Computed values

Calculations on an O atom (bonded to 1 In, 1 Ga and 2 Zn; 3.84 Å from the defect) at interstitial H (charge -1; as a hydroxyl; nearest metals Zn at 2.3 Å, Ga at 2.5 Å, Zn at 2.8 Å, Ga at 2.9 Å and Ga at 3.2 Å) in amorphous InGaZnO4 with LAK on r2SCAN geometries (remark: such values missed their lab check; a learned potential made the glass; it may ionize in a larger cell; metals trap two of the electrons, and in HSE06 such forms are almost never as stable as charge +1; includes a lasting rearrangement of the glass) yield a ¹⁷O NMR quadrupolar coupling parameter C_Q of -1.72 MHz.